In2HfSiTe [P4/nmm] by r2SCAN+rVV10 => net magnetic moment μ 0.0 Bohr magnetons per atom
GeSi3O [P3] by r²SCAN => net magnetic moment μ 0.0 Bohr magnetons per atom
Mg24Ti5RuN24 [P1] by r2SCANh => net magnetic moment μ 0.0 Bohr magnetons per atom
BiS2 [Cmc21] by vdW-DF-cx => net magnetic moment μ 0.0 Bohr magnetons per atom
garnet-type Ga2Cd3Ge3O12 by r²SCAN => net magnetic moment μ 0.0 Bohr magnetons per atom
TaMo2SnN [P4/nmm] by r²SCAN => net magnetic moment μ 0.0 Bohr magnetons per atom
Ta4Ti6Sc3NaNS25 [P3] by r²SCAN (remark: the magnetic order is undecided) => net magnetic moment μ 0.0 Bohr magnetons per atom
VAcO4 [I41/a] by r²SCAN => net magnetic moment μ 0.0 Bohr magnetons per atom
Al3MoZr2 [P4/mmm] by r²SCAN => net magnetic moment μ 0.0 Bohr magnetons per atom
AlSb [P42/mnm] by r2SCAN+rVV10 => net magnetic moment μ 0.0 Bohr magnetons per atom
Cr2AgSe4 [R-3m] by r²SCAN => net magnetic moment μ 0.7 Bohr magnetons per atom
Al2MgTe4 [I-4] by r2SCAN+rVV10 => net magnetic moment μ 0.0 Bohr magnetons per atom